DFT results

At the r²SCAN level, the (211) surface of Cd16PdTe16 [I-43m] (remark: may be polar) shows an E_surf of 0.41 J m-2.
According to r²SCAN, Y2C2Te(11-2) surface [C2/m, #12] has an E_surf of 0.57 J m-2.